Computed values

Within r2SCAN on HSE06 geometries, Ba on Hf's site next to Ba on Hf's site in monoclinic HfO2 (P21/c) (charge -1, spin 1/2, about C1 symmetry, nucleus: Hf with 7 O at 2.01 to 2.28 Å, 2.01 Å from the atom with the most spin) (remark: this charge is never the stable one; the isotropic part lacks core polarization) is found to have an isotropic ¹⁷⁷Hf hyperfine coupling a of -24.2 MHz and an axial ¹⁷⁷Hf hyperfine coupling b (A∥ = a + 2b) of -0.66 MHz.